{"compound": "praseodymium scandium oxide", "space_group": "Pnma, No. 62", "method": "LAK", "remark": "4f levels left out", "theoretical smallest direct gap [eV]": 4.97, "observed": "band gap 4.74 eV"}